DFT results

Co2GeSi [P21], neutral N interstitial, 32-atom cell, from the pure elements | r2SCAN meta-GGA | formation enthalpy 2.4 eV
cubic germanium monotelluride [Fm$\bar{3}$m], neutral tellurium monovacancy, Ge-rich environment, 32 atoms per supercell | DFT (PBEsol) | formation enthalpy 2.2 eV
tetragonal lanthanum carbide [I4/mmm], neutral lanthanum monovacancy, C-rich environment, 24 atoms per supercell | WC (remark: doubtful: it includes the strain energy of another functional's geometry) | formation enthalpy 5.5 eV
Ga3 Pt1 Y1 [I$\bar{4}$m2], neutral oxygen in an interstitial position, relative to the pure elements, supercell of 25 atoms | r2SCAN meta-GGA | formation enthalpy -2.4 eV
Ba3 O7 Zr2 [I4/mmm], neutral oxygen monovacancy (site 2 of 3), relative to the pure elements, supercell of 24 atoms | SevenNet-l3i5 (machine-learned potential) | formation enthalpy 6.4 eV
aluminium nitride [F$\bar{4}$3m], neutral hydrogen in an interstitial position, Al-rich environment, 54 atoms per supercell | DFT (PBE) (remark: doubtful: it includes the strain energy of another functional's geometry) | formation enthalpy 3.1 eV
B1 C1 Mo2 [R$\bar{3}$m], neutral native boron interstitial, relative to the pure elements, supercell of 28 atoms | r2SCAN meta-GGA (remark: doubtful: it includes the strain energy of another functional's geometry) | formation enthalpy 1.0 eV
lanthanum yttriate [P2$_1$/m], neutral lanthanum monovacancy, relative to the pure elements, supercell of 30 atoms | DFT-LDA | formation enthalpy 12.9 eV
Ge1 Si2 [P3m1], neutral germanium monovacancy (next to 4 Si), Ge-rich environment, 36 atoms per supercell | r2SCAN meta-GGA (remark: doubtful: it includes the strain energy of another functional's geometry) | formation enthalpy 2.3 eV
zinc metasilicate [C2/m], neutral oxygen monovacancy (2-fold site), relative to the pure elements, supercell of 30 atoms | MACE-MPA-0 (machine-learned potential) | formation enthalpy 6.4 eV
Hg2 S5 Zn3 [Cm], neutral sulfur monovacancy (site 3 of 5), relative to the pure elements, supercell of 30 atoms | DFT (PBEsol) | formation enthalpy 3.8 eV
Sb4Se3Te3 [P1], neutral Sb vacancy (site 1 of 4), 30-atom cell, from the pure elements | PBE+D3(BJ) (remark: doubtful) | formation enthalpy 1.6 eV
Mg4 O5 Zn1 [R$\bar{3}$m], neutral zinc monovacancy, relative to the pure elements, supercell of 40 atoms | SevenNet-0 (machine-learned potential) | formation enthalpy 4.4 eV
Co3 In2 S2 [R$\bar{3}$m], neutral nitrogen in an interstitial position, relative to the pure elements, supercell of 28 atoms | r2SCAN meta-GGA | formation enthalpy 0.6 eV
Co6 Fe2 Mn1 Si3 [I4/mmm], neutral manganese on the cobalt site (next to 2 Fe, 2 Mn and 4 Si), relative to the pure elements, supercell of 24 atoms | PET-OMat-S (machine-learned potential) | formation enthalpy 0.1 eV
Gd1 H6 La1 [R$\bar{3}$m], neutral gadolinium monovacancy, relative to the pure elements, supercell of 32 atoms | DFT (PBE) | formation enthalpy 6.4 eV